Q: What does DFT (PBEsol) give for trigonal K₃HCl₂ (P3̄m1) ([112̄0] axis strained uniaxially by -0.75%)?
A: The static dielectric constant κ is 6.